When Se substituting for As (site 1 of 3) in In8N3As5 (Pmm2) (1 in 10) is calculated with vdW-DF2 (remark: doubtful: it includes the strain energy of another functional's geometry), the energy of substitution is -0.91 eV.
When Hf5SSe9 (P1) is calculated with HSE06+D3(BJ), the theoretical largest energy gap near the Fermi level is 1.181 eV and the theoretical highest occupied to lowest unoccupied eigenvalue gap is 1.181 eV.